Task: estimate the r2SCAN+SOC result for monoclinic Sc2GaAlN4 in #12.
Answer: harmonic mean of the directional hole effective masses 0.626 m₀

Q: What does r2SCAN+D3(BJ) give for a sheet of SnTeS4 in C2/m (5 layers)?
A: The harmonic mean of the directional hole effective masses is 0.523 m₀.

Task: estimate the PBEsol result for monoclinic PbCd3S4 in #8 (remark: doubtful).
Answer: harmonic mean of the directional hole effective masses 0.776 m₀

Task: estimate the PBEsol result for rhombohedral SrLaAsS in #160.
Answer: harmonic mean of the directional hole effective masses 0.516 m₀, Hill-averaged shear modulus GH 36.29 GPa, VRH Young's modulus 90.14 GPa, elastic stiffness constant C11 107.7 GPa and elastic stiffness constant C12 32.15 GPa

Q: What does HSE06 give for tetragonal BeCdGe2As4 in #82?
A: The harmonic mean of the directional hole effective masses is 0.158 m₀ and the mixing enthalpy with respect to I-42d CdGeAs2 and I-42d BeGeAs2 is 42.09 meV atom⁻¹.

Task: estimate the AM05 result for rhombohedral Mg2Pb3S3Se2 in #160.
Answer: harmonic mean of the directional hole effective masses 0.244 m₀

Q: What does r2SCAN give for monoclinic Cd4S3Te in #8 (remark: doubtful)?
A: The harmonic mean of the directional hole effective masses is 0.349 m₀.

Q: What does r2SCAN+rVV10 give for monoclinic CuInSTe in #9?
A: The harmonic mean of the directional hole effective masses is 0.536 m₀.